Simulation summary

Ti3ReCo2 [P4/mmm]
functional: r2SCAN
frequency of the lowest Γ-point optical mode (negative values denote imaginary frequencies): 100.5 cm^-1